Computed values

* GaAs: MS2 formation energy -0.34 eV/atom [experiment: formation enthalpy = -71 kJ/mol (298 K)]
* MnFe3Pt2Ni2 [Pmmm]: PBE (remark: doubtful: it includes the strain energy of another functional's geometry) formation energy -0.09 eV/atom
* AuCu3O2 [#166]: MACE-MPA-0 (machine-learned potential) formation energy -0.38 eV/atom
* LiLaHfZrO6 [#82]: MACE-MPA-0 (machine-learned potential) formation energy -3.32 eV/atom
* Sr3Ru2O5Br2 [I4/mmm]: PBEsol formation energy -1.84 eV/atom
* Fe6CoNi [#38]: PBEsol formation energy 0.03 eV/atom
* GaAlAsSb [#156]: PBE formation energy -0.27 eV/atom
* HfZrO4 [#59]: SevenNet-l3i5+D3(BJ) (machine-learned potential) formation energy -3.48 eV/atom